Calculations on MoOI adsorbed on the Si-terminated (10$\bar{1}$1) surface of hexagonal MoSi$_{2}$ with RPBE//rev-vdW-DF2 (remark: the same calculation in rev-vdW-DF2 missed its lab check on binding energies) yield a harmonic Gibbs free energy of adsorption at 10 Pa and 200 °C of -2.55 eV, a harmonic Gibbs free energy of adsorption at 10 Pa and 300 °C of -2.24 eV and a harmonic Gibbs free energy of adsorption at 10 Pa and 400 °C of -1.94 eV.

Calculations on NO adsorbed on Ru/Si-terminated CsCl-type RuSi(110) with optB88-vdW//rev-vdW-DF2 (remark: the same calculation in rev-vdW-DF2 missed its lab check on binding energies) yield a harmonic Gibbs free energy of adsorption at 10 Pa and 200 °C of -0.77 eV, a harmonic Gibbs free energy of adsorption at 10 Pa and 300 °C of -0.53 eV and a harmonic Gibbs free energy of adsorption at 10 Pa and 400 °C of -0.30 eV.

With RPBE//rev-vdW-DF2, we obtain for MoO$_{2}$Br/Mo(111) (remark: the same calculation in rev-vdW-DF2 missed its lab check on binding energies) a harmonic Gibbs free energy of adsorption at 10 Pa and 200 °C of -3.85 eV, a harmonic Gibbs free energy of adsorption at 10 Pa and 300 °C of -3.54 eV and a harmonic Gibbs free energy of adsorption at 10 Pa and 400 °C of -3.23 eV.

Calculations on cyclo[CH2CH2CH2CH2CH2CH2] adsorbed on Al-terminated γ-TiAl(110) with optB88-vdW//rev-vdW-DF2 (remark: the same calculation in rev-vdW-DF2 missed its lab check on binding energies) yield a harmonic Gibbs free energy of adsorption at 10 Pa and 200 °C of 0.60 eV, a harmonic Gibbs free energy of adsorption at 10 Pa and 300 °C of 0.82 eV and a harmonic Gibbs free energy of adsorption at 10 Pa and 400 °C of 1.03 eV.